First-principles data

BiIn₃S₄ in Cc | r²SCAN+rVV10 | atomic volume: 25.4 Å³/atom
Ba2AuScO4 in P4/mmm | HSE06 | B (HSE06): 95 GPa | shear modulus (HSE06): 37 GPa | elastic modulus E at the HSE06 level: 98 GPa